With r2SCAN+D3(BJ), we obtain for an In substitutional on Sn (InSn) in orthorhombic S3 Se1 Sn1 Zr1 (space group Pmn21, orthorhombic) (1 out of 4) a cell parameter a of 3.673 angstrom, a b of 6.559 angstrom, a lattice parameter c of 11.91 angstrom, a mean distance between the dopant and its 6 nearest neighbours of 2.660 angstrom and an atomic volume change ΔΩ/Ω_0 of -0.623 %.